According to DFT-r2SCAN, Sc_Ga–V_Ga in GaN (in the q = -3 charge state) has an atoms-in-molecules (AIM) charge of one nitrogen atom 3.5 Å from the defect's center of -1.67 e, an atoms-in-molecules (AIM) charge of one gallium atom 3.8 Å from the defect's center of 1.60 e, an atoms-in-molecules (AIM) charge of one gallium atom 4.1 Å from the defect's center of 1.61 e and an average partial charge from Bader analysis of 2 gallium atoms 4.4 Å away from the defect center of 1.60 e.

According to r²SCAN on r²SCAN+rVV10 geometries, an N atom (bonded to N and C, and to Zr of the surface) of intact adsorbed benzotriazole on bare monoclinic ZrO2(-111) (coverage 0.75 per nm²) has a net Bader charge of the nitrogen atom in the ground state of -0.70 e.